slab model of the orthorhombic Pca21 Hf₀.₅Zr₀.₅O₂ (010) surface (free-standing, 6 cation layers), polarization along the c axis, alternating Hf/Zr layers, coverage of 2 H₂O per 27 Å² on each surface | HSE06 on r2SCAN+rVV10 geometries (remark: not checked against measurements; sensitive to the arrangement of H; the k-mesh can miss a band edge) | electron affinity (from the bulk band edge, mean of both faces): 2.09 eV
hydrogen-terminated silicon (100)-(2×1) with one hydrogen atom at each end of every dimer, band of the skeletal bend at Si bonded to C, two O and Si (mixed with the skeletal bend at CH2 bonded to two C; the lower in wavenumber of 2 such; one mode per cell) at the reacting site after the step Si-H* + Si(nPr)(OMe)3 → Si-Si(nPr)(OMe)2* + MeOH, 1.2 nm² surface cell | GGA-PBEsol (remark: the product may have lower forms; less sure, as it couples to atoms that were held) | harmonic wavenumber: 287 cm-1
Al-terminated fluorite AuAl2(111) with a flat, clean surface, surface termination: first layer 0.87 Å above second layer ((Au)), primitive in-plane cell | r2SCAN + Boltzmann transport (remark: this method missed its lab check on pure metals) | diffuseness 1 - p of electron scattering (share of drift momentum lost, 0 if specular): 0.557 | added resistivity times thickness per surface of a thick film: 11.31 μΩ cm nm | diffuseness 1 - p of electron scattering (share of drift momentum lost, 0 if specular) (before relaxation): 0.583 | added resistivity times thickness per surface of a thick film (if it were fully diffuse): 20.33 μΩ cm nm
clean NiAl(110), Cl atom (bonded to Mo) of intact adsorbed MoCl5, coverage = 1.08/nm2 | RPBE ΔSCF on r2SCAN+rVV10 geometries (remark: its lab check passed, but had no case like this; may be in another magnetic state; a charge-transfer final state, so the main line may lie higher) | core-level Cl 2p3/2 binding energy (from the Fermi level, calibrated to one measured line): 196.60 eV
H_i in a-In-Ga-Zn-O (In:Ga:Zn = 10:1:1), mean across samples | r2SCAN + transition-state theory (remark: a learned potential made the glass; the activation energy is too high, to judge by measurements) | log10 of the defect's diffusivity in cm²/s (charge +1, at 100 °C): -19.2 | log10 of the defect's diffusivity in cm²/s (charge +1, at 200 °C): -15.4 | log10 of the defect's diffusivity in cm²/s (charge +1, at 300 °C): -12.9 | log10 of the defect's diffusivity in cm²/s (charge +1, at 400 °C): -11.2
(CH₃)₃CN/Mo(321), supercell area of 1.67 nm² | rev-vdW-DF2 (remark: not checked against measurements; a forced packing, past saturation) | mean formation energy per adsorbate (4.8 per nm², against CH4(g), NH3(g) and H2(g)): 1.74 eV | mean formation energy per adsorbate (5.4 per nm², against CH4(g), NH3(g) and H2(g)): 2.23 eV
CH₃CO* fragmentation step giving CH₃* + CO* on an Ru(101̄5) slab | RPBE//rev-vdW-DF2 (remark: not checked against measurements) | reaction energy (each species adsorbed separately): -0.57 eV
Hf₀.₅Zr₀.₅O₂:Er (Pca2₁, 6.25% cation-site substitution, 1.56% of O sites vacant for charge balance), (001) film, +2% biaxial strain, one Hf₁₅Zr₁₅Er₂O₆₃ SQS | r²SCAN (remark: not checked against measurements) | lattice constant a: 5.382 Å | lattice constant b: 5.167 Å | lattice constant c: 5.049 Å
oxidation of the Si-Si bond in the silicon cluster model SiH₂(SiH₃)-SiH₃ by Br₂ in aqueous solution, single-step oxidation in 1 M etchant, 3 extra water molecules treated explicitly | PBE0-D3(BJ)/SMD//B3LYP-D4 (remark: this method missed its lab check; the change with temperature is unreliable; a lower path may exist) | log10 of the Eyring rate per bond in s⁻¹ (80 °C, 1 mol/L of etchant): 2.4
bare Ir(111), P atom (in PH2; bonded to 2 H, and to 2 Ir of the surface) of reacted PH3 (split into PH2 (on Ir) and H (on Ir)), coverage 0.98 per nm² | r2SCAN on r2SCAN+rVV10 geometries (remark: other products may be lower) | Bader charge of P (ground state): 1.22 e | Bader charge of P (with the core hole, counting its charge): 0.08 e | adsorbate's gain of Bader electrons with the core hole (which overstates the charge transfer): 1.12
amorphous In-Ga-Zn-O (In:Ga:Zn = 3:1:1), Zn atom (neighbours O at 1.88, 1.90, 2.06 and 2.09 Å; H at 2.04 Å; nearest metal Zn at 2.76 Å; 2.04 Å from the defect) at interstitial H (charge 0; as H on metal; nearest metals Zn at 1.7 Å, Zn at 2.0 Å, In at 2.9 Å, In at 3.0 Å and In at 3.2 Å) | HSE06 on r2SCAN geometries (remark: a learned potential made the glass; the structure isn't a minimum in HSE06; this form is never the stable one in HSE06) | net s spin on the atom (in its PAW sphere): -0.006 electrons | net p spin on the atom (in its PAW sphere): -0.003 electrons | net d spin on the atom (in its PAW sphere): 0.016 electrons
cation-codoped polar orthorhombic ZrO₂ containing La (3.12% of cation sites) and Nb (3.12% of cation sites), zero stress, one Zr₃₀LaNbO₆₄ special quasirandom structure (SQS) | HSE06 (remark: not checked against measurements) | mean optical permittivity: 4.71
(0001)-oriented β-Si₃N₄ covered by NH₂ and NH species at respective areal densities of 6.0 and 6.0 per nm², etch step (*N)2(*NH)SiBr + HF(g) → (*N)2(*NH)SiF + HBr(g) (HF replacing Br), cell area 1.50 nm² | HSE06-D3(BJ)//r2SCAN+rVV10 with a CCSD(T) cluster correction (remark: r2SCAN+rVV10 missed its lab check on barriers) | activation barrier (from the adsorbed state): 1.82 eV | transition-state energy (relative to the separated reactants): 1.14 eV | reverse barrier (from the adsorbed products): 2.02 eV
chlorinated (1̄11)-oriented slab of monoclinic HfO₂ with 9.2 × 10¹⁴ chlorine atoms per cm², reaction Hf* + 4 Cl* + 3 HCOOH(g) → Hf vacancy + HfCl(HCOO)3(g) + 3 HCl(g) at a top Hf atom (originally bonded to 4 O and 3 Cl), 1.31 nm² supercell | HSE06-D3(BJ)//r2SCAN+rVV10 (remark: r2SCAN+rVV10 missed its lab check on which materials etch; includes the strain of a crowded layer; may include a rearrangement of the surface) | overall reaction energy per atom removed: 2.03 eV
Ca-Zr co-doped wurtzite AlN with 8.33% Ca and 8.33% Zr on the cation sites, (0001) film, +1% biaxial strain, one Al₄₀Ca₄Zr₄N₄₈ SQS | LDA (remark: not checked against measurements) | lattice constant a: 3.221 Å | lattice constant c: 4.957 Å
aqueous-phase ligand substitution step [WO₂F₃(OH)]²⁻ + HF ⇄ [WO₂F₄]²⁻ + H₂O | r2SCAN-D4/SMD//B3LYP-D4 with 12 explicit outer waters (remark: not checked against measurements, and ωB97M-V/SMD's mean absolute error on binding constants is 1.8 log units) | log10 of the equilibrium constant at 25 °C: 3.9
bixbyite In₂O₃ in Ia3̄, cubic, Be on the In site (Be_In), 6-fold O-coordinated In site, mean distance 2.19 Å, total magnetic moment 2 μB for q = +1 and 1 μB for q = 0 | DD-r2SCAN (remark: the same atoms are lower as another defect) | mass-weighted displacement ΔQ between the charge states (+1/0): 3.09 amu^½ Å | largest displacement of an atom between the charge states (+1/0): 0.17 Å
wurtzite Al0.67Sc0.33N with Be on 8.33% of the cation sites and O on 8.33% of the anion sites, stress-free, one quasi-random Al28Sc16Be4N44O4 cell, single domain | LDA (remark: not checked against measurements) | piezoelectric constant e31: 0.18 C/m² | piezoelectric constant e15: 0.25 C/m² | piezoelectric constant e31,f of a clamped film: -2.35 C/m²
GeLuNi in Pnma, orthorhombic, at the r2SCAN equilibrium geometry, lattice constants ordered b < a < c | r2SCAN + Boltzmann transport with a constant mean free path (remark: this method missed its lab check; so anisotropic that a polycrystal's value can lie far from the mean) | apparent carrier density from the size of the mean Hall coefficient at 295 K: 2.40 ×10²² cm⁻³ | Hall mobility at 295 K per nm of mean free path: 1.62 cm²/(V s)
cubic BN, P on the N site (P_N) | DD-RSH-CAM | zero phonon line (electron capture at charge +1): 5.78 eV | relaxation energy (electron capture at charge +1): 0.66 eV | mean phonon energy (electron capture at charge +1): 140 meV | lower bound on the Huang Rhys factor (electron capture at charge +1): 4.7 | classical barrier to nonradiative capture (electron capture at charge +1): 9.86 eV | emission peak if radiative (electron capture at charge +1): 5.11 eV
gaseous WF5(NEtMe)⁻, doublet, anion of: (ethylmethylamido)pentafluorotungsten | ωB97X-D3(BJ) | shortest W-F distance (center to ligand): 1.918 Å | longest W-F distance (center to ligand): 1.961 Å | W-N distance: 1.955 Å | smallest F-W-F angle: 88 degrees | largest F-W-F angle: 178 degrees | smallest F-W-N angle: 91 degrees
gaseous C2H4, name: ethylene | binary-encounter-Bethe (BEB) theory on Hartree-Fock orbitals with an ωB97M-V threshold (remark: not checked against measurements) | electron energy at the peak of the ionization cross section: 74 eV
amorphous Ta₂O₅ with 4.7×10¹⁴ OH/cm², reaction [C6H6N]* + MoCl5 → Cl* + [C6H6N]MoCl4 at a full inhibitor layer of aniline (bound by aniline + OH* → C6H6N* + H2O; 3.9 per nm²), less one molecule per cell,, 10 Pa gas pressure, 1.27 nm² cell | transition-state theory on rev-vdW-DF2//r2SCAN+rVV10 (remark: not checked against measurements; an unconfirmed saddle; one patch of a glass that a learned potential made; the slab has a lower form; with estimated vibrations) | log10 of the reaction probability per collision (400 °C): -4.5
gas-phase reaction SiCl3(CH2CH2CH3) + Si(OH)(CH3)(OSiH3)2 → Si(CH3)(OSiH3)2(OSiCl2(CH2CH2CH3)) + HCl, second reactant: a molecular model of a silanol beside a methyl; surface modeled: a low-k organosilicate | PW6B95-D3(BJ)//ωB97X-D3(BJ) (remark: not checked against measurements) | reaction enthalpy at 298 K: -51.1 kJ/mol